{"formula": "Cd2SnPbAs2Sb2", "sg": "#5", "xc": "TM", "remark": "doubtful: it includes the strain energy of another functional's geometry", "energy of mixing from CdSnAsSb and CdPbAsSb in the I212121 structure [meV/atom]": -0.272}